Cu2Au6Ga [P42/mnm] / r²SCAN / volume 15.9 Å³/atom
Rb₂TlMg₂Br₇ [I4/mmm, No. 139] / r2SCAN shifted to the HSE06 gap+SOC / refractive index at long wavelengths 1.84 / electronic permittivity 3.37 / refractive index at 589 nm 1.88 / birefringence at long wavelengths 0.002 / birefringence at 589 nm 0.003 / Abbe number 26
Cr₃MnAs₄ [P2/m, No. 10] / r²SCAN / resistivity times mean free path along worst axis 31.4 ×10⁻¹⁶ Ω m² / spin polarisation of current 77 %
Ta₂Fe [I4/mmm, No. 139] / r²SCAN / permittivity at 633 nm (ε1) -0.26 / permittivity at 633 nm (ε2) 32
LiSr₂TaN₃F [Pbca, No. 61] / r²SCAN / mean Bader basin volume (Li) 3.1 Å³ / mean Bader basin volume (Sr) 17.2 Å³ / mean Bader basin volume (Ta) 12.5 Å³ / mean Bader basin volume (N) 18.6 Å³ / mean Bader basin volume (F) 14.3 Å³
ScTaCoRu [P4mm] / r²SCAN / states at the Fermi level 0.50 per eV per atom
Pd₈InSn₂ [C2/m, No. 12] / r²SCAN / electrons per atom (filled shells, Sn 5s) 1.3 / band centre from the Fermi level (filled shells, Sn 5s) -8.17 eV / electrons per atom (filled shells, Sn 5p) 2.5 / band centre from the Fermi level (filled shells, Sn 5p) -4.08 eV
GdRh4Cd [F-43m] / r²SCAN / interband ε2 (3 eV) 12 / interband ε2 (5 eV) 7.9